| Crystal | Symmetry | Case | Theory | Remark | Result |
|---|---|---|---|---|---|
| GeSi3 | No. 115 | platinum at an interstitial site (Pt_{i}), ordered alloy | r²SCAN | may be far off, from a poor partition | Bader charge of the Pt atom (defect charge 0) -1.37 e |
| alpha-N4Si3 | - | palladium at an interstitial site (Pd_{i}) | DD-RSH-CAM | a lower state may be missing; a further charge may be stable; this method missed its lab check | highest stable charge 2 e |
| ZrAl3-type InPd3 | - | cell and coordinates from the r²SCAN meta-GGA | HSE06 + Boltzmann transport with a constant mean free path | not checked against measurements | transverse orbital magnetoresistance Δρ/ρ (averaged over three axes, with field times mean free path at 100 T nm) 3.0 %; transverse orbital magnetoresistance Δρ/ρ (averaged over three axes, with field times mean free path at 1000 T nm) 71 %; longitudinal orbital magnetoresistance Δρ/ρ (averaged over three axes, with field times mean free path at 100 T nm) 1.8 %; longitudinal orbital magnetoresistance Δρ/ρ (averaged over three axes, with field times mean free path at 1000 T nm) 44 % |
| Al at the Σ9 (114)[1-10] symmetric tilt grain boundary in bcc Mo | - | replacing Mo, 4.75 solute atoms per nm² | PBEsol + Landauer transport | the same calculation in r2SCAN missed its lab check on pure metals' clean boundaries; may not be converged | specific resistance added to the clean boundary's 0.209 fΩ m²; specific resistance 1.05 fΩ m²; mean electron reflection probability 57.0 %; Landauer conductance per area 0.5443 ×10¹⁵ S/m² |
| the reaction H2* + Cl* → HCl* + H* on Si-terminated NiSi2(111) | - | - | optB88-vdW//rev-vdW-DF2 | not checked against measurements | reaction energy (each species adsorbed separately) 0.90 eV |
| gaseous AlCl3(OH2) | - | - | PBE0-D3(BJ) | - | dipole moment 5.08 D; HOMO energy -8.74 eV; calculated HOMO-LUMO gap 7.35 eV; zero-point energy 79.9 kJ/mol; standard entropy at 298 K 375 J/(mol K); harmonic wavenumber of the strongest infrared band 602 cm-1 |
| Ge-site-doped SiGe (F-43m) with 3.7×10²⁰ C atoms per cm³ (1.56% of that sublattice) | - | ordered alloy, periodic dopants in charge state q = 0, undoped lattice parameters from r2SCAN, w/o SOC | LAK on r2SCAN geometries | not checked against measurements | energy of the conduction valley at L relative to the band edge (undoped host) 0.451 eV; change on doping in the energy of the conduction valley at L relative to the band edge -0.010 eV |
| alpha-quartz SiO2 | P3221 | interstitial Ir, charge +1, spin 1, about C2 symmetry, nucleus: O with 2 Si at 1.62 to 1.64 Å, 2.58 Å from the atom with the most spin, mean of 2 alike | r2SCAN on HSE06 geometries | in a test radical the isotropic part was over 25% off the all-electron value | isotropic ¹⁷O hyperfine coupling a -30.6 MHz; axial ¹⁷O hyperfine coupling b (A∥ = a + 2b) -4.06 MHz |
| amorphous In-Ga-Zn-O (In:Ga:Zn = 1:1:2) | - | O atom (bonded to 1 In and 2 Zn; 3.43 Å from the defect) at an O vacancy (charge +2; the missing O was bonded to 2 Ga and 1 Zn; nearest metals Ga at 2.1 Å, Zn at 2.4 Å, Zn at 3.1 Å, Ga at 3.2 Å and Zn at 3.5 Å) | r²SCAN | such values missed their lab check; a learned potential made the glass | quadrupole coupling C_Q of ¹⁷O 4.13 MHz; field-gradient asymmetry η 0.69 |
| Mg-substituted wurtzite ZnO (16.7% cation-site substitution) | - | (0001) layer biaxially strained by +1%, one Zn40Mg8O48 quasirandom cell, no configurational averaging | r2SCAN+rVV10 | - | effective coordination number of Zn 4.0; mean bond length of Zn 1.975 Å; effective coordination number of Mg 4.0; mean bond length of Mg 1.967 Å; effective coordination number of O 4.0; mean bond length of O 1.974 Å |
| H3PO4-assisted hydrolysis of the Si–O bond in Si(OSiH3)(CH3)2-OSiH3 (a low-k organosilicate cluster model) in aqueous solution | - | direct reaction in 1 M etchant without forming an adduct, 3 extra explicit solvent waters | r2SCAN-D4/SMD//B3LYP-D4 | this method missed its lab check | Gibbs energy barrier at 25 °C (largest rise from the reactants or any minimum reached first) 99.9 kJ/mol; log10 of the Eyring rate per bond in s⁻¹ (25 °C, 1 mol/L of etchant) -4.7 |
| solid C8H18Ge2 (SMILES [CH3][Ge]([CH3])([CH3])[C]#[C][Ge]([CH3])([CH3])[CH3]) | - | hypothetical molecular crystal isostructural with its silicon counterpart, space group P21/c, 2 formula units per primitive cell | r2SCAN+rVV10//rev-vdW-DF2 | the same calculation in rev-vdW-DF2 missed its lab check on differences between like compounds | static sublimation energy (no vibrations) 81.9 kJ/mol; sublimation enthalpy at 298 K 75.4 kJ/mol |
| AsGa | No. 216 | Cr_Ga substitutional defect at a 30° Shockley partial with As core, Burgers vector 1/6⟨112⟩, line along ⟨110⟩, glide plane (111), core structure: glide set, with its core atoms paired along the line, one defect per 16.0 Å of line | r²SCAN | this method missed its lab check in Si | binding energy to the dislocation (positive if they attract, charge 0) 0.66 eV |
| amorphous In-Ga-Zn-O (In:Ga:Zn = 10:1:1) | - | In atom (with a share of the trapped electrons; neighbours O at 2.08, 2.11, 2.21 and 2.42 Å; nearest metal In at 2.91 Å; 3.49 Å from the defect) at interstitial H (charge -1; as a hydroxyl; nearest metals Ga at 2.4 Å, In at 2.4 Å, Zn at 2.6 Å, In at 2.8 Å and In at 3.1 Å) | LAK ΔSCF on r2SCAN geometries | not checked against measurements; a learned potential made the glass; metals trap two of the electrons, and in HSE06 such forms are almost never as stable as charge +1; includes a lasting rearrangement of the glass; without the cell's charged background, about 0.2 eV higher per unit of positive charge | core-level In 3d binding-energy shift (relative to its element's mean in the defect-free film) -0.23 eV |
| CF2 adsorbed on AlN(0001), with NH2 on three in four of the top Al atoms and NH3 on the rest | - | coverage 1.00 per nm², intact | RPBE-D3//r2SCAN+rVV10 | not checked against measurements; the slab has an unscreened polarization field; at best metastable, as a reacted form is lower in r2SCAN+rVV10 | adsorption energy (negative if bound) -0.22 eV |
| bixbyite In2O3 | No. 206 | fluorine-magnesium pair (F_{O}–Mg_{In}), charge state +1, total spin 1/2, In site with CN = 6 (avg. In–O 2.18 Å), point group ≈ C1 | HSE06 | - | net spin on all the F atoms 0.00 electrons; net spin on all the In atoms -0.03 electrons; net spin on all the Mg atoms 0.00 electrons; net spin on all the O atoms 1.03 electrons |